1. fcc Rh(111) / Si-terminated fluorite NiSi2(111) junction, from bottom to top, interface supercell of 13:7 surface cells, strain no more than 2%, close-packed rows 5° off those of the crystal before: DFT-r2SCAN (remark: an idealized interface) interlayer spacing between the lower Rh and the upper NiSi2 1.74 Å, interfacial Rh-Si bond length (shortest), lower Rh and upper NiSi2 2.22 Å, interfacial Rh-Ni bond length (shortest), lower Rh and upper NiSi2 2.66 Å
2. m-HfO2, Ta_i defect, in the q = +1 charge state: DFT-r2SCAN atoms-in-molecules (AIM) charge of one hafnium atom 2.8 Å from the defect's center 2.55 e, ⟨q_Bader⟩ over 2 Hf atoms at 2.9 Å from the defect centre 2.55 e, atoms-in-molecules (AIM) charge of one oxygen atom 3.2 Å from the defect's center -1.36 e, ⟨q_Bader⟩ over 2 Hf atoms at 3.3 Å from the defect centre 2.64 e
3. Ca-Ti co-doped wurtzite Al0.67Sc0.33N with 4.17% Ca and 4.17% Ti on the cation sites, zero stress, one Al28Sc16Ti2Ca2N48 special quasirandom structure (SQS): DFT-PBEsol static dielectric constant in the c-plane, strain-clamped 10.53, static dielectric constant parallel to c at constant strain, ε∥^S 14.86
4. V_O defect in amorphous In-Ga-Zn oxide, In/Ga/Zn = 1/1/4: DFT-HSE06 (remark: a learned potential made the glass; probably too shallow; leaves out levels buried in the valence band; some of its traps are shallow in r2SCAN, and may ionise in a larger cell) site-to-site spread (SD) of the occupied defect Kohn-Sham eigenvalue, charge state 0 0.40 eV
5. O segregated to the Σ3 (111)[1-10] symmetric tilt GB in body-centred cubic Mo, interstitial site, solute coverage 5.82 atoms/nm²: DFT-r2SCAN nearest-neighbour O–Mo spacing (minimum) 2.10 Å, QTAIM (Bader) atomic charge of the O solute -1.26 e, normal expansion relative to the clean grain boundary 0.20 Å
6. loss of one H atom from adsorbed CF2CCHC(CF2)OH to the surface, forming CF2CCHC(CF2)O* and H*, on Al-terminated CuAl2(001) (θ phase): rev-vdW-DF2 (remark: not checked against measurements) surface reaction energy ΔE, each adsorbate in its own cell -0.78 eV
7. amorphous oxide with a metal composition of In:Ga:Zn = 4:2:3, In atom (bonded to 4 O and 1 H; to 5 O without the defect; 2.06 Å from the defect) at an O vacancy holding one H (charge +1; as H on metal; the missing O was bonded to 2 In and 1 Zn; nearest metals In at 2.0 Å, Zn at 2.1 Å, In at 2.1 Å, Ga at 3.5 Å and In at 3.5 Å): LAK on r²SCAN geometries (remark: such values missed their lab check, which had only other elements; a learned potential made the glass) C_Q (e²qQ/h) of ¹¹⁵In 159 MHz
8. interstitial hydrogen in low-density amorphous InGaZnO4 (4.75 g/cm³), -1 charge state, Zn–OH–In hydroxyl, d(Zn–O) = 2.02 Å, d(In–O) = 2.09 Å, d(H···O) = 1.92 Å to the next O: DFT-r2SCAN (remark: a learned potential made the glass; this method's wavenumbers just missed their lab check) harmonic O-H stretching frequency 3410 cm-1, interatomic distance of the O–H bond 0.982 Å, Bader atomic charge of H 0.60 e
9. isolated MgO(100) slab of 7 cation planes built from the B1 (Fm-3m) phase, 3×3 cell, bare, doped with 1 Ca for Mg per 79 Å² cell, dopants in the outermost cation layer: one-shot HSE06 on r²SCAN+rVV10 orbitals and geometries (remark: not checked against measurements; the k-mesh can miss a band edge) ionization energy (IE) on the side nearer the dopant atoms 5.85 eV, ionization energy at the surface far from the dopants 6.25 eV, electron affinity χ on the dopant side 1.02 eV, EA (far face) 1.41 eV, calculated E_gap (counting any surface states) 4.84 eV
10. Ni2Al3 (P-3m1), interstitial O, under 1 bar of O2, if no compound forms: r²SCAN+rVV10 on rescaled r²SCAN geometries (remark: not checked against measurements; beyond the dilute limit, so only a formal value) log10 of the oxygen solubility (atoms per host atom) at 100 °C 32.2, log10 of the oxygen solubility (atoms per host atom) at 400 °C 16.0, log10 of the oxygen solubility (atoms per host atom) at 800 °C 8.6
11. InMe2(OiPr) adsorbed on α-cristobalite SiO2(101) with 4.9 single silanols per nm², coverage 0.61 per nm², reacted: InC5H14O (with H from the surface, on O): HSE06-D3//r²SCAN+rVV10 (remark: the same calculation in r2SCAN+rVV10 missed its lab check; counts from the monomer, though the vapour can be largely dimers; other products may be lower) reactive adsorption energy from the gas (negative if exothermic) -1.98 eV
12. pristine Mo(110) compared to a-SiO2 with a surface OH density of 4.1 per nm², initial uptake of MoO2Br2 after the inhibitor aniline (100 Pa; a layer with a one-molecule gap in each cell wherever it stays), precursor partial pressure 10 Pa: transition-state theory on r²SCAN+rVV10 (no better than guessing on published processes) (remark: this method missed its lab check on sticking probabilities; first steps on ideal surfaces, not a film's selectivity; one patch of a glass that a learned potential made; the limits are for a further step that takes 1 s or no time; the slab has a lower form; this approach missed its lab check on selectivity; uptake on Mo(110) may be too high) lower bound on log10 of the ratio of uptake rates, Mo(110) to SiO2, at 250 °C 2.2, lower bound on log10 of the ratio of uptake rates, Mo(110) to SiO2, at 400 °C 2.8, lower bound on log10 of the ratio of uptake rates, Mo(110) to SiO2, at 550 °C 3.2, upper limit of log10 of the uptake rate on Mo(110) over that on SiO2 at 250 °C 4.6, upper limit of log10 of the uptake rate on Mo(110) over that on SiO2 at 400 °C 4.7, upper limit of log10 of the uptake rate on Mo(110) over that on SiO2 at 550 °C 4.7
13. Ru_3 on Si(111):CH3, one CH3 per outermost Si atom, minimum-energy configuration found, non-reacted with the surface: r²SCAN+rVV10 (remark: this method missed its lab check; may include a change of the surface itself; an atom lies within the surface; includes the cost of raising sunken adatoms to the surface; a much lower form may have been missed; rests on an intact structure that is metastable against reacting with the surface) dissociation energy for loss of one atom as an isolated adatom -0.70 eV
14. gas-phase reaction MgCp2(PH3) → MgCp2 + PH3: r²SCAN-D4//PBE0-D3(BJ) (remark: not checked against measurements; a ligand is only loosely held) bond dissociation energy at 298 K (as an enthalpy) 6.1 kJ/mol
15. La3Pd4Si4 (Immm), relaxed using the r2SCAN functional, a the shortest axis and c the longest: LAK + Boltzmann transport with a constant mean free path (remark: the same calculation in r2SCAN missed its lab check; so anisotropic that a polycrystal's value can lie far from the mean) Hall carrier concentration nH at 295 K (from the magnitude of the mean RH) 3.31 ×10²² cm⁻³, carrier Hall mobility normalised to a mean free path of 1 nm at 295 K 1.05 cm2/V·s
16. amorphous In3GaZn2O8 capped with amorphous Al2O3, O atom (bonded to 1 H at 0.98 Å, 1 Zn at 1.99 Å and 1 In at 2.15 Å; bonded to the added H; 1.5 Å into the amorphous In3GaZn2O8 from the interface) at an O vacancy with added 2 H (charge +4; 2.0 Å into the amorphous In3GaZn2O8 from the interface) in a stack: r²SCAN ΔSCF on HSE06 geometries (remark: atoms' shifts narrowly missed their lab check; one small model of the interface; includes a wider rearrangement of the stack; the passivant doesn't stay bonded at the defect) oxygen 1s binding energy minus its average over the interior of the amorphous In3GaZn2O8 lacking the defect 2.14 eV
17. alpha-AlF3 (R-3c), As on F's site: G0W0 from r²SCAN + r²SCAN relaxation energies (remark: an unsure finite-size correction; the host's gap may be too narrow; not converged with the cell's size; not checked against measurements) E(3+/4+) - E_VBM 4.85 eV, E(2+/3+) - E_VBM 5.18 eV, E(+/2+) - E_VBM 6.18 eV
18. α-B (R-3m): rev-vdW-DF2 highest phonon wavenumber, LO-TO splitting not included 1175 cm-1, ZPE 0.130 eV atom⁻¹, vibrational contribution to the molar entropy at 298 K, per mole of formula units 5.6 J/(mol K)
19. pristine RuAl(110), surface Ru atom (bonded to 6 Al and 4 Ru, and to O of the adsorbate; 0.1 Å above the adsorbate-free surface's top heavy atom) beside intact adsorbed iPrOH, surface concentration Γ = 1.00 nm⁻²: r²SCAN+rVV10 smallest bonded Ru–Al distance 2.58 Å, largest bonded Ru–Al distance 2.64 Å, smallest bonded Ru–Ru distance 2.97 Å, maximum Ru–Ru bond length 3.04 Å, substrate–adsorbate bond distance d(Ru–O) 2.26 Å
20. CaAuGa (Pnma), DFT-r2SCAN optimised structure, b0 < a0 < c0: r²SCAN+SOC ballistic conductance per unit area across the (001) plane 0.366 ×10¹⁵ S/m², ballistic conductance per unit area across the (100) plane 0.278 ×10¹⁵ S/m², ballistic conductance per unit area across the (010) plane 0.412 ×10¹⁵ S/m², ballistic conductance per unit area across the (110) plane 0.382 ×10¹⁵ S/m², ballistic conductance per unit area across the (101) plane 0.348 ×10¹⁵ S/m², ballistic conductance per unit area across the (011) plane 0.422 ×10¹⁵ S/m²
21. gas-phase dissociative ionization e⁻ + SiCl2(thf) → SiCl(thf)⁺ + Cl + 2 e⁻, thf: tetrahydrofuran: B2GP-PLYP-D3(BJ)//ωB97X-D3(BJ) (remark: not checked against measurements) thermochemical reaction threshold ΔE(0 K) 9.94 eV
22. adsorbate-free Rh(111), reaction SiH2Cl* → SiH2* + Cl* (further dissociation; following SiH2Cl2 → SiH2Cl* + Cl*; the grafted Si is bonded to three Rh of the surface), 0.99 nm² surface cell: transition-state theory on RPBE//r²SCAN+rVV10 (remark: not checked against measurements; its electronic state is in doubt; r2SCAN+rVV10's magnetism here may be an artefact) log10 kIS→TS (k in s⁻¹, IS = start of the path) at 100 °C 11.2, log10 kIS→TS (k in s⁻¹, IS = start of the path) at 200 °C 11.6, log10 kIS→TS (k in s⁻¹, IS = start of the path) at 300 °C 11.8, log10 kIS→TS (k in s⁻¹, IS = start of the path) at 400 °C 11.9
23. breithauptite (NiSb) (P63/mmc), r2SCAN structure: DFT-HSE06 ρλ along the a axis at constant λ 10.3 ×10⁻¹⁶ Ω m², c-axis ρ₀λ figure of merit in the constant-mean-free-path approximation 11.0 ×10⁻¹⁶ Ω m², resistivity scaling figure of merit ρλ (constant-λ approximation, from orientation-averaged σ) 10.5 ×10⁻¹⁶ Ω m²
24. OH- and NH-terminated β-Si3N4(0001) (6.0 OH/nm², 6.0 NH/nm²), tetrakis(tert-butoxo)hafnium adsorbed, 1.50 nm² supercell: transition-state theory on r²SCAN+rVV10 (remark: not checked against measurements; the slab has a lower form) Arrhenius parameter Ea of molecular desorption at 250 °C 0.98 eV, log10 of the desorption prefactor of the molecularly adsorbed species in s⁻¹ at 250 °C 21.3, log10 of the first-order rate constant for molecular desorption in s⁻¹ at 150 °C 9.6, log10 of the first-order rate constant for molecular desorption in s⁻¹ at 250 °C 11.8